Simulation summary

the oxygen vacancy with an added nitrogen atom near the interface of SiO2 deposited on the polar faces of Al0.25Ga0.75N (1.0 Å into amorphous SiO2 from interface 1 (metal-polar Al0.25Ga0.75N(0001)/SiO2)) was studied in HISS (remark: one site in one model; includes a wider rearrangement of the stack; not checked against measurements), where its N binding energy at fixed charge state q = +2 (free-atom reference, positive = bound) equals 2.74 eV, its energy released on binding a free N atom when E_F lies at the top of the Al0.25Ga0.75N valence band equals 2.79 eV and its nitrogen binding energy referenced to the isolated atom (Fermi energy at the center of the Al0.25Ga0.75N bandgap, positive if favorable) equals 4.35 eV.
V_O + N near the interface of a-ZrO2 on a-SiO2 (depth in a-ZrO2 = 1.2 Å, relative to interface 1) was studied in HISS (remark: one site in one model; the defect moves or rebonds away from this site; includes a wider rearrangement of the stack; not checked against measurements), where its N binding energy at fixed charge state q = +1 (free-atom reference, positive = bound) equals 3.92 eV.
Within HISS, V_O with added N near the a-SiO2/a-InGaZnO4 interface (model 2) (depth in a-InGaZnO4 = 2.3 Å, relative to interface 1) (remark: one site in one model; the defect moves or rebonds away from this site; an unsure charge correction; a lower structure may be missing; not checked against measurements) is found to have an energy required to remove the N atom to a free atom, with the Fermi level at the VBM of amorphous InGaZnO4 of 8.31 eV and a nitrogen binding energy (positive when bound, relative to the free atom) for a midgap Fermi level in amorphous InGaZnO4 of 2.98 eV.
(V_O + N) near the interface of β-Ga2O3(-201) with overlying amorphous SiO2 (at a depth of 1.0 Å inside the β-Ga2O3, measured from interface 1) was studied in HSE06 hybrid DFT (remark: one site in one model; the passivant doesn't stay bonded at the defect; includes a wider rearrangement of the stack; not checked against measurements), where its binding energy (positive if bound) relative to a free N atom (Fermi level at the VBM of β-Ga2O3) equals 7.50 eV.
an As vacancy with added N near the Al2O3/As-terminated GaAs(001) interface (0.7 Å into the GaAs from its upper (001) interface with Al2O3, arsenic-terminated (interface 1)) was studied in r2SCAN meta-GGA (remark: one site in one model; the defect moves or rebonds away from this site; includes a wider rearrangement of the stack; not checked against measurements), where its N binding energy at fixed charge state q = +1 (free-atom reference, positive = bound) equals 6.76 eV, its N binding energy at fixed charge state q = 0 (free-atom reference, positive = bound) equals 6.79 eV and its energy released on binding a free N atom when E_F lies at the top of the GaAs valence band equals 6.79 eV.
Within HISS, an O vacancy with added N near the interface of amorphous Al2O3 on amorphous InGa3Zn2O8 (5.2 Å into the amorphous Al2O3 from interface 1) (remark: one site in one model; a lower structure may be missing; the defect moves or rebonds away from this site; includes a wider rearrangement of the stack; not checked against measurements) is found to have an energy required to remove the N atom to a free atom, with the Fermi level at the VBM of amorphous InGa3Zn2O8 of 8.80 eV and a nitrogen binding energy (positive when bound, relative to the free atom) for a midgap Fermi level in amorphous InGa3Zn2O8 of 3.08 eV.
Within HSE06 hybrid DFT, V_O + N near the interface of a-ZrO2 on a-Al2O3 (depth in a-Al2O3 = 0.1 Å, relative to interface 1) (remark: one site in one model; includes a wider rearrangement of the stack; not checked against measurements) is found to have a N binding energy at fixed charge state q = -1 (free-atom reference, positive = bound) of 8.73 eV and a N binding energy with E_F at the conduction band edge of a-ZrO2 (free-atom reference, positive = bound) of 8.73 eV.